Calculated properties

Compound	Space group	Theory	Calculated E$_{g}$^dir [eV]
elpasolite Cs2NaYF6	Fm-3m	PBE0@PBE	9.822